| Compound | Space group | Case | Functional | Result |
|---|---|---|---|---|
| AsTi3 | I-4 | - | HISS | density of states within about 0.4 eV of the Fermi energy 0.448 states/eV per atom |
| AuPd9Sn2 | P4/mmm | neutral antisite gold on the tin sublattice (Au_Sn), 24-atom supercell | LDA | density of states within about 0.4 eV of the Fermi energy 0.890 states/eV per atom |
| Ba2Ir3O9 | I23 | fluorine substitutional on oxygen (F_O) (site 1 of 2), substituted fraction x = 1/18 | BLYP | density of states within about 0.4 eV of the Fermi energy 0.542 states/eV per atom |
| As2CdCu5S6Se2 | Pm | far configuration | PBEsol | density of states within about 0.4 eV of the Fermi energy 0.323 states/eV per atom; energy change ΔE on forming the pair from isolated defects -0.112 eV |
| cubic palladium diselenide | - | - | r²SCAN | density of states within about 0.4 eV of the Fermi energy 0.553 states/eV per atom |
| SrMg4Pd2 | P42/mnm | - | PBEsol | density of states within about 0.4 eV of the Fermi energy 0.425 states/eV per atom |
| IN2Sr2 | P-1 | lanthanum substitutional on strontium (La_Sr), substituted fraction x = 1/12 | HSEsol | density of states within about 0.4 eV of the Fermi energy 0.163 states/eV per atom |
| Al9Nb2Ta | C2/m | - | PBEsol | density of states within about 0.4 eV of the Fermi energy 0.177 states/eV per atom |
| HfIr2W2Zr | Imm2 | - | optB88-vdW | density of states within about 0.4 eV of the Fermi energy 0.892 states/eV per atom |
| ordered NbW0.5Mo1.5 | Cmmm | neutral tungsten vacancy defect (Vac_W), 36-atom supercell | HSE06 | density of states within about 0.4 eV of the Fermi energy 0.526 states/eV per atom |
| As3GeRh6Sr | P-6m2 | neutral antisite germanium on the arsenic sublattice (Ge_As), 33-atom supercell | PBEsol | density of states within about 0.4 eV of the Fermi energy 0.448 states/eV per atom |
| Ba7BiSb2O2 | I4/mmm | - | r2SCAN+SOC | density of states within about 0.4 eV of the Fermi energy 0.494 states/eV per atom |
| Al2As5Ga8N4P | Pm | - | HSE06 | density of states within about 0.4 eV of the Fermi energy 0.058 states/eV per atom |
| 5H-AlCaSi | - | titanium substitutional on calcium (Ti_Ca) (site 3 of 3), substituted fraction x = 1/15 | r²SCAN | density of states within about 0.4 eV of the Fermi energy 0.326 states/eV per atom |
| AsGe5Pt9 | Pm | near configuration | HSE06 | density of states within about 0.4 eV of the Fermi energy 0.299 states/eV per atom |
| C5Hf6 | R-3m | neutral hafnium vacancy defect (Vac_Hf) (site 3 of 3), 33-atom supercell | r2SCAN+SOC | density of states within about 0.4 eV of the Fermi energy 0.319 states/eV per atom |